GaN (P63mc) at a doping level of 1.2×10²¹ cm⁻³ (2.78% substitution of Ga by Al), periodic array of neutral dopants, at the undoped r2SCAN lattice, site symmetry 3m / DFT-r2SCAN (remark: not checked against measurements) / mean bond distance between the aluminum atom and its first neighbours 1.895 Å / shortest Al nearest-neighbor distance 1.893 Å / largest distance from Al to a nearest neighbor 1.899 Å / displacement of the Al atom from its ideal lattice site 0.00 Å / average nearest-neighbor distance of the replaced atom in the undoped crystal 1.948 Å